Simulation summary

monoclinic Sn₄PbZnSe₆ in #12; PBEsol; reflectance at 589 nm: 60.08 %; refractive index at 589 nm: 4.947; extinction coefficient at 589 nm: 3.769; refractive index at 193 nm: 1.258; extinction coefficient at 193 nm: 1.670